DFT results

We ran optB86b-vdW on a vdW bilayer of GaSe with zero twist angle and AbbA BccB stacking (stacking order: bottom → top, anions: uppercase) (remark: not checked against measurements) and found that its E_v vs. top-surface vacuum level is -5.650 eV and its conduction band edge E_c relative to the vacuum level on the upper side is -4.192 eV.
We ran r²SCAN+rVV10 on bilayer Ga2Se3 in the α-In2Se3 structure with oppositely polarized layers (tetrahedral sides inward, AcBbA BcCaB stacking) (stacking order: bottom → top, anions: uppercase) (remark: not checked against measurements) and found that its E_v relative to the top-surface vacuum level (maximum at k = 0.32 × ΓM from Γ) is -6.370 eV, its layer-projected weight of the valence band maximum (VBM) on layer 1 from the bottom is 2 %, its layer-projected weight of the valence band maximum (VBM) on layer 2 from the bottom is 98 %, its conduction band edge at Γ with respect to the vacuum level above the slab is -5.115 eV, its layer-resolved CBM weight (layer 1, numbered bottom to top) is 50 % and its layer-resolved CBM weight (layer 2, numbered bottom to top) is 50 %.
When a 4-layer stack of BN in Ab Ba Ab Ba stacking (stacking order: bottom → top, anions: uppercase) is calculated with optB86b-vdW (remark: not checked against measurements), the E_v vs. top-surface vacuum level is -5.994 eV and the conduction band edge E_c relative to the vacuum level on the upper side is -1.731 eV.
When a bilayer of MoSSe (S-Mo-Se from the bottom) in AbA BaB stacking (stacking order: bottom → top, anions: uppercase) is calculated with r²SCAN+rVV10 (remark: not checked against measurements), the valence band maximum at the Γ point with respect to the top-surface vacuum level is -4.706 eV, the layer-projected weight of the valence band maximum (VBM) on layer 1 from the bottom is 82 %, the layer-projected weight of the valence band maximum (VBM) on layer 2 from the bottom is 18 %, the conduction band edge at K with respect to the vacuum level above the slab is -3.832 eV, the layer-resolved CBM weight (layer 1, numbered bottom to top) is 0.00 % and the layer-resolved CBM weight (layer 2, numbered bottom to top) is 100 %.
We ran optB86b-vdW on 4L-MoSe2 (AbA CaC AbA BcB) (stacking order: bottom → top, anions: uppercase) (remark: not checked against measurements) and found that its E_v vs. top-surface vacuum level is -5.265 eV and its conduction band edge E_c relative to the vacuum level on the upper side is -4.299 eV.
We ran rev-vdW-DF2 on a 4-layer stack of InSe in AbbA CaaC BccB CbbC stacking (sites lettered from the bottom, anions in capitals) (remark: not checked against measurements) and found that its E_v vs. top-surface vacuum level is -5.634 eV and its conduction band edge E_c relative to the vacuum level on the upper side is -5.026 eV.
We ran optB86b-vdW on an antiparallel bilayer of HfSe2 in AbC AcB stacking (at +4% biaxial strain, sites lettered from the bottom, anions in capitals) (remark: not checked against measurements) and found that its E_v vs. top-surface vacuum level is -5.920 eV and its conduction band edge E_c relative to the vacuum level on the upper side is -5.046 eV.
When a stack of MoS2, WS2 and WS2 (bottom to top) in AbA CaC BcB stacking (sites lettered from the bottom, anions in capitals, strained to a common lattice) is calculated with rev-vdW-DF2 (remark: not checked against measurements), the E_v vs. top-surface vacuum level is -5.386 eV and the conduction band edge E_c relative to the vacuum level on the upper side is -4.277 eV.